{"formula": "amorphous Si47Na28B25 oxide", "xc": "r2SCAN with HSE06's shift", "remark": "a learned potential made the glass", "computed band gap energy by the Tauc method [eV]": 6.58, "n at 633 nm": 1.478}
{"formula": "a-Ti₀.₆₃Zn₀.₂₂Nb₀.₁₅Ox", "xc": "r2SCAN with HSE06's shift", "remark": "a learned potential made the glass", "computed band gap energy by the Tauc method [eV]": 4.07, "n at 633 nm": 2.310}
{"formula": "amorphous Hf73Zr27 oxynitride with 39% N", "xc": "r2SCAN with HSE06's shift", "remark": "a learned potential made the glass", "computed band gap energy by the Tauc method [eV]": 3.21, "n at 633 nm": 2.440}
{"formula": "a-As₀.₄₈Se₀.₄Te₀.₁₂", "xc": "r2SCAN with HSE06's shift", "remark": "a learned potential made the glass; this method failed a lab check: Tauc gap, between like materials", "computed band gap energy by the Tauc method [eV]": 1.16}
{"formula": "a-Zr₀.₄₂Ti₀.₃₅Ta₀.₂₃Ox", "xc": "r2SCAN with HSE06's shift", "remark": "a learned potential made the glass", "computed band gap energy by the Tauc method [eV]": 4.25, "n at 633 nm": 2.232}
{"formula": "amorphous hafnium silicon zirconium oxynitride (Hf₀.₅₈Si₀.₃Zr₀.₁₂O₀.₉₃₈N₀.₇₀₈)", "xc": "r2SCAN with HSE06's shift", "remark": "a learned potential made the glass", "computed band gap energy by the Tauc method [eV]": 3.53, "n at 633 nm": 2.272}
{"formula": "amorphous Nb57La43 oxide", "xc": "r2SCAN with HSE06's shift", "remark": "a learned potential made the glass", "computed band gap energy by the Tauc method [eV]": 4.58, "n at 633 nm": 2.070}
{"formula": "a-Al₀.₅₇Ti₀.₃₇Ta₀.₀₆Ox", "xc": "r2SCAN with HSE06's shift", "remark": "a learned potential made the glass", "computed band gap energy by the Tauc method [eV]": 4.21, "n at 633 nm": 2.016}